Calculated properties

When a neutral As-on-P antisite defect in rhombohedral Y8As4P3S (R-3m, #166) (32 atoms per supercell, pure elements as reference) is calculated with PET-OMAD-S (machine-learned potential), the E_f is 0.24 eV.
We ran SevenNet-0 (machine-learned potential) on a neutral Al-on-Pd antisite defect (site 3 of 4) in tetragonal Zr2Pd9Al (P4/mmm, #123) (24 atoms per supercell, pure elements as reference) and found that its E_f is 0.03 eV.
We ran r2SCAN+rVV10+SOC on a neutral Au-on-Ga antisite defect (site 2 of 3) in orthorhombic Ca4AuGa3 (Pmm2, #25) (32 atoms per supercell, pure elements as reference) (remark: doubtful: it includes the strain energy of another functional's geometry) and found that its E_f is -0.35 eV.
We ran DFT (LDA) on a neutral Al vacancy defect (4-fold site) in triclinic GaAlS3 (P1, #1) (30 atoms per supercell, pure elements as reference) (remark: doubtful: it includes the strain energy of another functional's geometry) and found that its E_f is 4.90 eV.
When a neutral Zn vacancy defect (site 4 of 5) in orthorhombic CdZn7Se2Te6 (Pmm2, #25) (32 atoms per supercell, pure elements as reference) is calculated with PET-OMat-S (machine-learned potential), the E_f is 2.24 eV.
When a neutral Nb vacancy defect in orthorhombic TaNbCu2Al2 (Amm2, #38) (36 atoms per supercell, pure elements as reference) is calculated with vdW-DF3-opt1 (remark: doubtful: it includes the strain energy of another functional's geometry), the E_f is 3.06 eV.
When a neutral Zn-on-Ca antisite defect (12-fold site) in tetragonal Ca2Ag5Zn2 (P4/mmm, #123) (36 atoms per supercell, pure elements as reference) is calculated with DFT-PBEsol, the E_f is 0.61 eV.
When a neutral Rh vacancy in Mg2RhSi (P63/mmc) (32-atom cell, from the pure elements) is calculated with optB86b-vdW (remark: doubtful: it includes the strain energy of another functional's geometry), the E_f is 3.48 eV.
When a neutral Cu-on-Fe antisite defect in tetragonal Fe2Ni9Cu (P4/mmm, #123) (48 atoms per supercell, pure elements as reference) is calculated with DFT-r2SCAN (remark: doubtful: it includes the strain energy of another functional's geometry), the E_f is 0.74 eV.
When a neutral N vacancy defect in hexagonal BaCeN2 (P6_3/mmc, #194) (32 atoms per supercell, pure elements as reference) is calculated with DFT-PBEsol, the E_f is 2.27 eV.
We ran DFT-HSE06 on a neutral Nb vacancy defect in tetragonal NbAuAl (I4mm, #107) (27 atoms per supercell, pure elements as reference) (remark: doubtful: it includes the strain energy of another functional's geometry) and found that its E_f is 1.66 eV.
We ran r2SCAN-L on a neutral C interstitial defect in triclinic Pd8Si2P (P-1, #2) (33 atoms per supercell, pure elements as reference) (remark: doubtful: it includes the strain energy of another functional's geometry) and found that its E_f is 2.77 eV.
When a neutral Au-on-In antisite in InAu2Sb (P-6m2) (32-atom cell, from the pure elements) is calculated with DFT-PBEsol (remark: doubtful), the E_f is 0.72 eV.
When a neutral Ge-on-Zn antisite defect (5-fold site) in tetragonal Sr2Zn3Ga4Ge (P-4m2, #115) (30 atoms per supercell, pure elements as reference) is calculated with DFT-PBEsol, the E_f is -0.13 eV.
When a neutral Hf vacancy defect in trigonal CrTiHfN3 (P3m1, #156) (24 atoms per supercell, pure elements as reference) is calculated with MACE-MPA-0 (machine-learned potential) (remark: not the ground state), the E_f is 2.84 eV.
We ran DFT-HSE06 on a neutral Cu interstitial defect in monoclinic Ba4Bi2O (P2_1/m, #11) (28 atoms per supercell, pure elements as reference) (remark: doubtful: it includes the strain energy of another functional's geometry) and found that its E_f is 1.25 eV.
We ran DFT-HSE06 on a neutral Si vacancy defect in rhombohedral Ca2Ir3Si (R-3m, #166) (24 atoms per supercell, pure elements as reference) (remark: doubtful: it includes the strain energy of another functional's geometry) and found that its E_f is 3.62 eV.
When a neutral S vacancy (site 1 of 8) in SnNb2MoS8 (P3m1) (36-atom cell, from the pure elements) is calculated with rMS-RPBEl (remark: doubtful: it includes the strain energy of another functional's geometry), the E_f is 1.82 eV.
When a neutral N vacancy (site 4 of 6) in Ga3AlN3As (Pm) (32-atom cell, from the pure elements) is calculated with r2SCAN+D4 (remark: doubtful: it includes the strain energy of another functional's geometry), the E_f is 2.69 eV.
When a neutral O vacancy defect (site 2 of 3) in double perovskite Sc2MnNiO6 (40 atoms per supercell, pure elements as reference) is calculated with DFT-PBEsol (remark: not the ground state), the E_f is 3.79 eV.
When a neutral In vacancy in IrInO4 (I41md) (24-atom cell, from the pure elements) is calculated with TM (remark: doubtful: it includes the strain energy of another functional's geometry), the E_f is 6.07 eV.
We ran DFT-r2SCAN on a neutral Ca vacancy defect (11-fold site) in monoclinic Ca3Mg2Ga4 (C2/m, #12) (27 atoms per supercell, pure elements as reference) and found that its E_f is 2.27 eV.
We ran rMS-RPBEl on a neutral Al-on-La antisite defect in rhombohedral LaRuPd2Al4 (R-3m, #166) (32 atoms per supercell, pure elements as reference) (remark: doubtful: it includes the strain energy of another functional's geometry) and found that its E_f is 3.03 eV.
We ran r2SCAN+D3(BJ) on a neutral As interstitial in As2OS2 (P1) (30-atom cell, from the pure elements) and found that its E_f is 1.93 eV.